First-principles data

According to DFT-HSE06, rhombohedral ordered Sn0.25Ge0.75 in R-3m (+1% uniaxial strain parallel to [11-20]) has an atomic volume of 26.0 A^3/atom.
According to HSE06+D3(BJ), rhombohedral ZrOHI in R-3m (at 2 GPa) has an atomic volume of 14.6 A^3/atom.